Computed values

Formula & Case & Theory & Remark & Lower bound on the magnitude of the TS imaginary frequency [1/cm] \\
\hline
amorphous SiO2 surface with 4.1 fluorine atoms per square nanometer & etch step (*O)SiF3 + *Si-F → *O-*Si + SiF4(g) (SiF4 leaving, with a neighbour's F; once the site has reacted with 2 HF), Si site, reactant r(Si-F) = 1.56, 1.57, 1.57 Å and r(Si-O) = 1.60 Å, rupture of the 1.60 Å bond, A_cell = 1.45 nm² & r2SCAN+rVV10 & one patch of a glass that a learned potential made; one site of one small amorphous model; the surface is metastable, as it has a lower form; so low a frequency is only rough & 115 \\